Calculated properties

- FeSbTe (P21/c), (11-1) surface: r2SCAN E$_{surf}$ 0.73 J/m2
- Ag2HgSnTe3S (Cm), (11-1) surface: r2SCAN E$_{surf}$ 0.28 J/m2
- Li$_2$Mg$_2$Ag$_5$ (I4/mmm), (112) facet: r2SCAN E$_{surf}$ 0.86 J/m2
- SbS (P21/c), (041) surface: r2SCAN+rVV10 E$_{surf}$ 0.19 J/m2
- antiperovskite Fe$_3$CuN, (100) facet: r2SCAN E$_{surf}$ 1.71 J/m2
- Ta5GeSi2 (I4/mcm), (114) surface: r2SCAN E$_{surf}$ 2.56 J/m2
- epsilon-FeSi, (221) facet: r2SCAN E$_{surf}$ 2.26 J/m2
- Dy$_3$InSe$_2$ (P$\bar{3}$m1), (01$\bar{1}$1) facet: r2SCAN+rVV10 (remark: perhaps lowered by a distortion) E$_{surf}$ 1.03 J/m2
- U$_2$CoGe$_2$ (C2/m), (001) facet: r2SCAN E$_{surf}$ 1.11 J/m2
- Y$_3$BiS$_6$ (P2$_1$/m), (30$\bar{1}$) facet: r2SCAN E$_{surf}$ 0.54 J/m2
- NiPtF6 (R-3), (01-15) surface: r2SCAN+rVV10 E$_{surf}$ 0.94 J/m2
- Fe$_4$RhAl$_2$ (R$\bar{3}$m), (10$\bar{1}$4) facet: r2SCAN E$_{surf}$ 2.21 J/m2
- anti-Th3P4-type La$_4$Sb$_3$, (211) facet: r2SCAN E$_{surf}$ 0.86 J/m2
- B20 ReSi, (110) facet: PBEsol E$_{surf}$ 2.66 J/m2
- Tl$_3$S$_4$ (R$\bar{3}$m), (01$\bar{1}$2) facet: r2SCAN+rVV10 E$_{surf}$ 0.33 J/m2
- Zr$_5$Pb$_3$Si (P6$_3$/mcm), (21$\bar{3}$0) facet: r2SCAN E$_{surf}$ 1.43 J/m2